Calculated properties

DFT-PBEsol gives monoclinic Hf4ZrTiN4O6 (Cm) an excess enthalpy over a mechanical mixture of Amm2 Hf2TiN2O3 and Amm2 Hf2ZrN2O3 of 3.459 meV/atom.